Within SevenNet-l3i5 (machine-learned potential), ScGaN2 in Imma is found to have a total-energy difference E − E(ordered P4/mmm) of -17.19 meV atom⁻¹.